Simulation summary

crystal, case, method, remark, "Mo 3d5/2 binding energy (referenced to the Fermi level, calibrated to one measured line) [eV]", Mo 3d5/2 binding energy shift relative to the substrate peak [eV]
clean (110) surface of molybdenum, "surface Mo atom (bonded to H and 10 Mo; level with the adsorbate-free surface's top heavy atom; one of 2 alike) beside reacted HexSH (split into C6H13S (on Mo) and H (on Mo)), coverage = 0.89/nm2", RPBE ΔSCF on r2SCAN+rVV10 geometries, "its lab check passed, but had no case like this; other products may be lower", 227.72, -0.18